First-principles data

We ran DFT (PBEsol) on GaB$_{2}$N$_{2}$Sb in Cm, monoclinic and found that its mean distance from the Ga site to its first shell of neighbours is 1.950 Å.